Computed values

When B on Ga's site next to Fe on Ga's site in wurtzite GaN (P63mc) (charge -1, spin 2, about C1 symmetry, nucleus: Ga with 4 N at 1.90 to 2.01 Å, 3.09 Å from the atom with the most spin) is calculated with PBEsol on HSE06 geometries, the nuclear quadrupole coupling constant (NQCC) of gallium-69 is -15.9 MHz and the site spin magnetisation (Voronoi-cell integration) is 0.011 electrons. When In on Ga's site next to Li on Ga's site in beta-Ga2O3 (C2/m) (charge -1, spin 1/2, on the Ga site with 4 O at a mean 1.84 Å and the Ga site with 6 O at a mean 2.00 Å, about C1 symmetry, nucleus: Ga with 6 O at 1.92 to 2.07 Å, 1.98 Å from the atom with the most spin) is calculated with PBEsol on HSE06 geometries (remark: the sign means little, as η is near 1), the nuclear quadrupole coupling constant (NQCC) of gallium-69 is -7.19 MHz.